First-principles data

Within r2SCAN+rVV10 with HSE06 band edges, cubic ScNiSb(110) with a rhombohedral RbYS₂(101̄4) overlayer is found to have a VBM of RbYS₂ relative to ScNiSb of -2.31 eV and a CBM of RbYS₂ relative to ScNiSb of 0.55 eV. Within r2SCAN with hybrid band edges, amorphous Sc₀.₇Y₀.₃O₁.₅/GaN (remark: a learned potential made the glass) is found to have a hole injection barrier of 1.092 eV.